Computed values

According to MACE-MPA-0 (machine-learned potential), Co8N [Fm-3m] has a heat of formation of 0.07 eV/atom.

According to hybrid DFT (HSE06), La3FeC3 (100) [Cmcm] (8.6 Å thin film) (remark: doubtful) has an E_vac − EF of 2.56 eV.